First-principles data

formula; space group; case; functional; remark; result; measured
Ca6Ir6AlGa2; Immm; -; MS1; -; density of states within about 0.4 eV of the Fermi level 0.481 states/eV per atom; -
MoSi; P4/nmm, No. 129; neutral V_Mo defect, 32-atom supercell; r2SCAN; -; "mean outward shift of the defect site's first shell of neighbours -0.034 Å; largest shift of a host atom 0.128 Å"; -
HfTi3Si2C6; P3m1; Ta substituting for Hf, 1 in 4; AM05; doubtful: the moment doesn't fit the electron count, so bands are partly filled on this k-mesh; "net spin moment of the cell 0.513 μB; largest spin moment on one atom 0.038 μB"; -
HfZrTiS6; Cm, No. 8; -; HSE06+D3; -; volume 21.8 Å³ per atom; -
LaPdGa; P-6m2, No. 187; In_Ga defect, 1/12 substitution; PBEsol; -; density of states within about 0.4 eV of the Fermi level 0.747 states/eV per atom; -
ScRu4Sn3; I4/mmm, No. 139; Al_Sn defect (site 2 of 2), 1/12 substitution; LDA; -; density of states within about 0.4 eV of the Fermi level 0.407 states/eV per atom; -
MnGaGe; P4/nmm; Bi substituting for Ge, 1 in 8; PBEsol; -; "lattice constant a 3.940 Å; lattice constant c 5.767 Å; mean distance from the doped site to its 9 nearest neighbours 2.785 Å; change in volume per atom 3.520 %"; -
L21 ScCu2Al; -; neutral Al_Cu defect, 32-atom supercell; r2SCAN; -; density of states within about 0.4 eV of the Fermi level 0.298 states/eV per atom; -
Ta2AuAl; Immm, No. 71; Cu_Au defect, 1/9 substitution; optPBE-vdW; doubtful: it includes the strain energy of another functional's geometry; substitution energy 0.66 eV; -
WVS3Se; P3m1, No. 156; I_S defect (site 1 of 6), 1/18 substitution; r²SCAN+D3(BJ); doubtful; lattice constant c 24.83 Å; -
MnFe2PdNi2; P4/mmm, No. 123; -; PBEsol; -; formation energy 0.02 eV per atom; -
Hf2TiV2S10; P-3m1, No. 164; -; rVV10; -; "density of states within about 0.4 eV of the Fermi level 0.402 states/eV per atom; spin polarisation near the Fermi level 66.94 %; largest spin moment on one atom 1.107 μB"; -
H4CdCN2OCl2; P-1; Br substituting for Cl (2-fold site), 1 in 8; N12; doubtful: it includes the strain energy of another functional's geometry; substitution energy 0.37 eV; -
Ca2MgPd2; Immm; (100) surface, 8.6 Å film; HSE06; -; calculated band gap 0.00 eV; -
PdPtSi2; Pmn21, No. 31; -; HSE06; -; "transverse speed of sound in a polycrystal 2.806 km/s; elastic Debye temperature 380.8 K"; -
Mn2AuN; R-3m, No. 166; (11-20) slab, 7.2 Å slab; HSE06; doubtful; work function 4.11 eV; -
B2 WMo; Pm-3m; -; r²SCAN-L; -; density of states within about 0.4 eV of the Fermi level 0.524 states/eV per atom; -
CaMgAgGa; F-43m, No. 216; (110) slab, 12.2 Å slab; HSE06; doubtful: it includes the strain energy of another functional's geometry; surface energy 0.69 J/m²; -
Sr7In3O2; P2/m, No. 10; Zn_In defect (next to 2 In and 10 Sr), 1/6 substitution; r2SCAN; -; density of states within about 0.4 eV of the Fermi level 0.459 states/eV per atom; -
EuRh2Ge2; I4/mmm, No. 139; -; PBEsol; -; "lattice constant a 4.123 Å; lattice constant c 10.46 Å; density 9.392 g/cm³; mean distance to the nearest neighbour 2.589 Å; shortest distance between two atoms 2.436 Å"; a = 4.164, c = 10.601 Å (CeAl2Ga2 type)
CaZn2GaAl; Imm2, No. 44; (100) slab, 6.1 Å slab; vdW-DF-cx; doubtful: it includes the strain energy of another functional's geometry; surface energy 1.40 J/m²; -
CrSeBr; Pmmn, No. 59; freestanding sheet, 1 ML; LDA; -; ionization potential 5.69 eV; -
In3AlAs4; P3m1; neutral As-on-Al antisite, 32-atom cell, from the pure elements; HSE06; doubtful: it includes the strain energy of another functional's geometry; formation energy 2.22 eV; -
Ti2TaFe; P4/mmm; (110) surface, 6.3 Å film; BEEF-vdW; -; work function 4.38 eV; -